Simulation summary

Within r2SCAN with semicore states, an O atom (bonded to 2 In and 2 Ga at 1.94 to 2.31 Å) in amorphous InGaZnO4 (cooled at 3 K/ps) (defect-free, quenched sample 1) (remark: such values missed their lab check; a learned potential made the glass) is found to have a ¹⁷O quadrupole coupling constant (C_Q) of 4.21 MHz.

Within DFT-r2SCAN, an O atom (bonded to 1 In and 3 Zn at 1.97 to 2.07 Å) in a-In-Zn-O (cation ratio In:Zn = 1:3) (quenched structure 2, no defects) (remark: such values missed their lab check; a learned potential made the glass) is found to have a ¹⁷O quadrupole coupling constant (C_Q) of -2.66 MHz and a η (EFG) of 0.37.

Within DFT-r2SCAN, an O atom (bonded to 4 In at 2.15 to 2.21 Å) in amorphous mixed oxide of indium, gallium and zinc in the atomic proportions 4:1:1 (quenched structure 4, no defects) (remark: such values missed their lab check; a learned potential made the glass) is found to have a ¹⁷O quadrupole coupling constant (C_Q) of 2.16 MHz and a η (EFG) of 0.41.

Within HSE06 on r2SCAN geometries, an O atom (bonded to 3 In and 1 Zn; 2.69 Å from the defect) at an O vacancy (charge 0; the missing O was bonded to 2 In, 1 Ga and 1 Zn; nearest metals Ga at 1.8 Å, In at 2.1 Å, In at 2.1 Å, Zn at 2.5 Å and Ga at 3.5 Å) in amorphous mixed oxide of indium, gallium and zinc in the atomic proportions 5:1:3 (remark: such values missed their lab check; a learned potential made the glass) is found to have a ¹⁷O quadrupole coupling constant (C_Q) of -3.49 MHz.

An O atom (bonded to 2 In and 1 Ga; 2.96 Å from the defect) at an O vacancy holding one H (charge -1; as H on metal; the missing O was bonded to 1 In, 1 Ga and 1 Zn; nearest metals Zn at 1.8 Å, In at 1.8 Å, In at 2.8 Å, In at 2.9 Å and Ga at 3.1 Å) in amorphous mixed oxide of indium, gallium and zinc in the atomic proportions 4:2:3 was studied in LAK on r2SCAN geometries (remark: such values missed their lab check; a learned potential made the glass; metals trap two of the electrons, and in HSE06 such forms are almost never as stable as charge +1), where its ¹⁷O quadrupole coupling constant (C_Q) equals 5.15 MHz.

Within HSE06 on r2SCAN geometries, an O atom (bonded to 2 In and 1 Ga at 1.91 to 2.19 Å) in amorphous In-Ga oxide (In:Ga = 1:5) (defect-free, quenched sample 1) (remark: such values missed their lab check; a learned potential made the glass; the sign means little, as η is near 1) is found to have a ¹⁷O quadrupole coupling constant (C_Q) of -3.97 MHz.

Within DFT-r2SCAN, an O atom (bonded to 3 In and 1 Zn at 2.04 to 2.23 Å) in amorphous In-Ga-Zn oxide (In:Ga:Zn = 2:1:1) (defect-free, quenched sample 6) (remark: such values missed their lab check; a learned potential made the glass) is found to have a ¹⁷O quadrupole coupling constant (C_Q) of -1.80 MHz and a η (EFG) of 0.64.

An O atom (bonded to 1 In and 3 Zn at 1.99 to 2.18 Å) in amorphous mixed oxide of indium, gallium and zinc in the atomic proportions 1:1:4 (quenched structure 4, no defects) was studied in DFT-r2SCAN (remark: such values missed their lab check; a learned potential made the glass), where its ¹⁷O quadrupole coupling constant (C_Q) equals -2.10 MHz and its η (EFG) equals 0.80.